Calculated properties

InTi8 in I4/mmm, #139, (001) surface plane, 3.9 Å film / DFT (PBEsol) / specific surface energy: 1.73 J/m²
AlAg4Sc5 in P4/mmm, #123, (110) surface plane, 9.6 Å film / DFT (r2SCAN) / specific surface energy: 1.29 J/m²
B4PAsSb2 in R3m, #160, (11-20) surface plane, 8.7 Å film / DFT (r2SCAN) / specific surface energy: 1.22 J/m²
FeTi2 in I4/mmm, #139, (101) surface plane, 8.4 Å film / CHGNet 0.3.0 (machine-learned potential) / specific surface energy: 1.97 J/m²
CdAg2SiSe2Te2 in Fmm2, #42, (110) surface plane, 12.1 Å film / DFT (PBEsol) (remark: doubtful: the cells may differ in a second way, such as a distortion that only some of them made, so their differences needn't come from the stated change) / specific surface energy: 0.44 J/m²
CsCl-type ThSb, (110) surface plane, 16.2 Å film / r2SCAN+SOC (remark: doubtful: it includes the strain energy of another functional's geometry) / specific surface energy: 0.76 J/m²
KGeVCl6 in P312, #149, (11-20) surface plane, 9.8 Å film / DFT (PBEsol) / specific surface energy: 0.19 J/m²
FeNiCu2 in P4mm, (110) surface, 7.1 Å film / PET-OMat-S (machine-learned potential) / specific surface energy: 1.98 J/m²
Al4Ni2RhIr in P4/mmm, #123, (110) surface plane, 6.2 Å film / hybrid DFT (HSE06) (remark: doubtful: it includes the strain energy of another functional's geometry) / specific surface energy: 1.87 J/m²
ZnRhMg in I4/mmm, #139, (001) surface plane, 20.4 Å film / PET-OMat-S (machine-learned potential) / specific surface energy: 0.70 J/m²
HgAg2SiS3Te in Cm, #8, (010) surface plane, 7.9 Å film / hybrid DFT (HSE06) / specific surface energy: 0.19 J/m²
In5As2Sb3 in Cm, (010) surface, 9.0 Å film / DFT-LDA (remark: doubtful: it includes the strain energy of another functional's geometry) / specific surface energy: 0.53 J/m²